Computed values

isolated neutral O–Fe diatomic system, lowest state found, impact parameter b = 0, vs. Ecm; scalar-relativistic ωB97M-V (remark: not checked against measurements); distance of closest approach at 1000 eV: 0.3757 angstrom; distance of closest approach at 3000 eV: 0.2335 angstrom
P-decorated Σ9 [1-10] (221) symmetrical tilt GB in CsCl-type NiAl (P on Al sites), 1.35 solute atoms/nm²; r²SCAN + Landauer transport (remark: this method missed its lab check on pure metals' clean boundaries; a lower structure may exist; may not be converged); ΔRA relative to the clean boundary: -0.060 fΩ m²; areal resistance: 1.05 fΩ m²; mean probability of electron backscattering at the interface: 52.7 %; Landauer conductance per unit cross-sectional area: 0.5014 ×10¹⁵ S/m²
LiIrAl2 [Fm-3m]; RPBE (remark: not checked against measurements); (ħω_p)²: 48.2 eV²
gaseous Zn(dmae), name: (2-dimethylaminoethoxo)zinc; binary-encounter-Bethe (BEB) theory on Hartree-Fock orbitals with an ωB97M-V threshold (remark: not checked against measurements); total EI cross section (50 eV): 15.0 Å²; total EI cross section (70 eV): 16.2 Å²; total EI cross section (100 eV): 16.2 Å²; total EI cross section (200 eV): 13.4 Å²; total EI cross section (500 eV): 8.34 Å²; total EI cross section (1000 eV): 5.22 Å²
hydrogen interstitial (H_i) in amorphous Ga2O3, q = -1, O–H group with O–Ga = 1.86, 1.97 Å and H···O = 2.08 Å to the next O; r2SCAN (remark: a learned potential made the glass; this method's wavenumbers just missed their lab check); O-H stretching vibration wavenumber without anharmonic correction: 3704 1/cm; d(O–H): 0.968 angstrom; net charge on H by Bader partitioning: 0.61 e
otherwise H-covered 4H-SiC(000-1) with bilayer steps, reaction CH3* + H* → CH4(g) (recombinative desorption) at an atom of a step's edge and the lower terrace's nearest (Si-CH3 and C-H), 2.62 nm² cell; r²SCAN+rVV10 (remark: this method missed its lab check on barriers; a state with two lone dangling bonds may have a lower, spin-polarized form); energy barrier: 3.25 eV; barrier for the back reaction of the adsorbed products: 0.16 eV; ΔE‡_overall, largest rise from any state to a subsequent one, desorption step included: 3.25 eV
Ru(0001), with a full layer of H in fcc hollows versus amorphous SiO2 with 4.1 OH per nm², initial uptake of HfCl4 after the inhibitor (dimethylamino)trimethylsilane (100 Pa; a full layer wherever it stays), precursor supplied at 10 Pa; transition-state theory on r²SCAN+rVV10 (no better than guessing on published processes) (remark: this method missed its lab check on sticking probabilities; first steps on ideal surfaces, not a film's selectivity; one patch of a glass that a learned potential made; the limits are for a further step that takes 1 s or no time; the slab has a lower form; this approach missed its lab check on selectivity; uptake on SiO2 may be too high); lower limit of log10 of the uptake rate on H-covered Ru over that on SiO2 (150 °C): -1.6; lower limit of log10 of the uptake rate on H-covered Ru over that on SiO2 (250 °C): -3.5; upper limit of log10 of the uptake rate on H-covered Ru over that on SiO2 (150 °C): 2.7; upper limit of log10 of the uptake rate on H-covered Ru over that on SiO2 (250 °C): 2.3
B-doped wurtzite Al0.67Sc0.33N with B on 8.33% of cation sites, (0001) film, -3% biaxial strain, one Al28Sc16B4N48 SQS; r²SCAN+rVV10; mean Bader charge on Al atoms: 2.50 e; mean Bader charge on Sc atoms: 1.88 e; mean Bader charge on B atoms: 2.25 e; mean Bader charge on N atoms: -2.27 e
first intermediate on the reaction path for Si–Sn cleavage by HF2⁻(aq) in SiGeSn modeled as the SiF3-SnH3 cluster, 3 further explicit waters, etchant at 1 mol/L, associative path; at this point: adduct; ωB97M-V/SMD//B3LYP-D4; bond order (Wiberg) of the Si–Sn linkage to the departing fragment: 0.88; net atomic charge of the silicon centre from intrinsic atomic orbitals: 1.64 e; net atomic charge of the leaving Sn from IAO population analysis: 0.37 e
Ta (tantalum) [Im-3m], N atoms randomly occupying interstitial sites, 3.0 defects per 100 lattice sites, static lattice, directionally averaged; PBEsol + Kubo-Greenwood (remark: not checked against measurements); residual resistivity ρ0: 13.8 micro-ohm cm; specific residual resistivity of the defects ρ0/c: 4.6 μΩ cm per % of sites
IrO⁻ formation by electron attachment to gas-phase Ir(O)H with loss of a neutral hydrogen atom; CCSD(T)//ωB97X-D3(BJ) (remark: not checked against measurements; some of this molecule's thresholds have a large triples correction); thermochemical onset at 0 K: 0.94 eV
CHNH2* dissociation to CHNH* + H* on the CoSi2(110) surface exposing both Co and Si; harmonic transition-state theory on RPBE//rev-vdW-DF2; base-10 logarithm of the forward reaction rate constant in s⁻¹ at 200 °C: 3.9; base-10 logarithm of the forward reaction rate constant in s⁻¹ at 300 °C: 5.5; base-10 logarithm of the forward reaction rate constant in s⁻¹ at 400 °C: 6.7; log10 of the reverse rate coefficient in s⁻¹ per surface site at 300 °C, for unit coverages of the reacting species: 3.0
the first transition state in the aqueous cleavage of the Al-N bond of Al(OH)2(H2O)-NHAl(OH)2(H2O) (a cluster model of AlN) by H2SO4, 3 further explicit waters, etchant at 1 mol/L, its parts already together, a path on which the metal first binds the new group; at this point: Al-O forms and H transfer; ωB97M-V/SMD//B3LYP-D4; bond order (Wiberg) of the Al–N linkage to the departing fragment: 0.47; net atomic charge of the aluminum centre from intrinsic atomic orbitals: 1.56 e; net atomic charge of the leaving N from IAO population analysis: -1.06 e; Al-O Wiberg bond order (forming bond): 0.11
Pca2₁ Hf0.5Zr0.5O2 with Gd on 6.25% and Ta on 6.25% of the cation sites, σ = 0, one Hf14Zr14Gd2Ta2O64 SQS supercell, coherent polarization reversal with polar/spacer layer exchange; r2SCAN (remark: not checked against measurements); energy offset of the reversed-polarization state from the starting state, without dopant migration: -2.9 meV per formula unit; spontaneous polarisation along c, taken as half the switched charge: 51.2 μC cm⁻²
Si (silicon), Cu interstitial neighboring Zn on a lattice site (Cu_i–Zn_Si), charge 0, spin 1/2, about Cs symmetry, nucleus: Si with 4 Si at 2.35 to 2.36 Å, 3.81 Å from the atom with the most spin, mean of 2 alike; DD-PBE0 on HSE06 geometries; N↑ − N↓ in the atom's Voronoi cell: 0.016 electrons
clean (10-10) surface of GaN, reaction Mg (adatom) + Ga (top layer) → Mg (top layer) + Ga (adatom) (an adatom's exchange into the top layer), lateral cell area of 1.32 nm²; r²SCAN+rVV10 (remark: not checked against measurements); energy barrier: 0.67 eV; Ea,rev: 1.64 eV